DFT results

[GGA-PBEsol] monoclinic V₅S₈ (pentavanadium octasulfide) (C2/m, no. 12), gallium incorporated on the sulfur sublattice (site 2 of 3), doped with 3.12% gallium (remark: doubtful: a label or description may not fit the structure that was computed): average bond length at the dopant site (3 nearest neighbors) = 2.710 Å